Ag4Sn (space group C2/m, monoclinic) by PBEsol+D3(BJ) (remark: doubtful) => density of electronic states g(E) within roughly 0.2 eV on either side of the Fermi level 0.268 states/eV per atom
oxide argyrodite Li6PO5Br, biaxially strained by +0.5% in the (001) plane by HSE => ρ 2.709 g/cc, mean distance to the closest neighbouring atom 1.856 Å, minimum distance from Li to its nearest neighbors 1.926 Å, longest Li bond length in the first coordination shell 1.968 Å, out-of-plane strain normal to (001) -0.368 %
NaCaLaBr6 (space group P3) by HSE03 => calculated VBM–CBM gap 4.84 eV
Sr2Au2Bi (space group Immm, orthorhombic) by r2SCAN+SOC (remark: doubtful) => structural energy difference relative to the Cmmm form 61.69 meV atom⁻¹
RbHgBr3 (space group Pm-3m, cubic) by r²SCAN => formation enthalpy -1.21 eV per atom
ZrTiVN3 (space group P3m1, trigonal), biaxially strained by -3% in the (11-20) plane by PBEsol+DMFT => largest paramagnetic-state d-shell local moment at long times 1.117 μ_B, max. d-shell μ_inst 2.036 μ_B, quasiparticle mass renormalisation 2.213
Sr2Sc2O5 (space group P4/mmm), -3% uniaxial strain along [100], other dimensions held by DFT-LDA => calculated VBM–CBM gap 1.99 eV
cubic Ba2BiTaO6 (space group Fm-3m) by r²SCAN => formation enthalpy -2.80 eV per atom
MgBi2Te4 (space group R-3m) by rev-vdW-DF2 => K_0 35 GPa
WAu5 (space group Cmmm, orthorhombic) by TM => density of electronic states g(E) within roughly 0.2 eV on either side of the Fermi level 0.794 states/eV per atom
Ga2Bi2Se5 (space group P-3m1, trigonal) by HSEsol => density of electronic states g(E) within roughly 0.2 eV on either side of the Fermi level 0.110 states/eV per atom
MgAg2MnO4 (space group P2/m, monoclinic), biaxially strained by -1.5% in the (001) plane by HSE => lattice parameter a 5.145 Å, unit-cell edge length b 2.924 Å, unit cell dimension c 6.417 Å, ρ 6.440 g/cc, mean distance to the closest neighbouring atom 1.957 Å, minimum distance from Ag to its nearest neighbors 2.076 Å